Simulation summary

- tetragonal Mn4UP2 in P42/mnm, no. 136: LDA DOS within ~0.4 eV of E_F 1.533 states/eV per atom
- V2Mo2Si7Ge in Cm: rSCAN DOS within ~0.4 eV of E_F 0.310 states/eV per atom
- Cr3Si-type PtNb3, Pd_Nb defect, on 1 of 24 sublattice sites: rMS-RPBEl DOS within ~0.4 eV of E_F 0.965 states/eV per atom
- tetragonal Ga2Cu4MnTi in P4/mmm, no. 123: r2SCAN DOS within ~0.4 eV of E_F 0.337 states/eV per atom, spin polarisation in the vicinity of the Fermi level 9.62 %, maximum local spin moment 3.954 μB